DFT results

r2SCAN+rVV10 predicts that Hf2Ni3CuAl2(11-20) (#156) (8.2 Å thick film) has a density of states within about 0.2 eV of the Fermi level of 0.640 states/eV per atom. PBEsol gives Pd2AgGa(110) (#123) (6.2 Å thick film) (remark: doubtful) a density of states within about 0.2 eV of the Fermi level of 0.275 states/eV per atom.